First-principles data

AlN(10-10) surface with each top-layer Al capped by one NH2 and each top-layer N by one H, band of the Al-N stretch of NH bonded to Al and Hf (mixed with the motion of the slab's own bonds; one mode per cell) at the reacting site after the step N-H* + Hf(NEtMe)4 → N-Hf(NEtMe)3* + HNEtMe, cell area 0.9 nm² / PBEsol (remark: the product may have lower forms) / harmonic frequency 775 cm^-1
interstitial Cd in amorphous InGaZnO4, charge state q = +2, electron chemical potential at midgap, average over the cells' most stable sites / HSE06 on r2SCAN geometries (remark: not checked against measurements; a learned potential made the glass; the glass settled further in some cells) / solution energy (atomic Cd reference) -3.14 eV